First-principles data

- FeBr2F2 (space group Cmmm, orthorhombic): r2SCAN+U+rVV10 calculated E_gap 0.00 eV
- Eu2CuAuBi2 (space group P3m1, trigonal): HSE06 calculated E_gap 0.00 eV
- ordered Sr0.25Ca0.75Br2 (space group R-3m, rhombohedral): HSE06 calculated E_gap 5.67 eV
- LaYMn2Si4 (space group Pm, monoclinic): r2SCAN calculated E_gap 0.00 eV
- BaCrOsO6 (space group P312, trigonal): r2SCAN calculated E_gap 0.16 eV
- CsHF (space group I4/mmm, tetragonal): HSE06 calculated E_gap 7.36 eV
- thallium chromate (space group C2/m, monoclinic): HSE06 calculated E_gap 3.15 eV
- Pr4Si2O7Se3 (space group I41/amd, tetragonal): HSE06 (remark: 4f levels left out) calculated E_gap 3.26 eV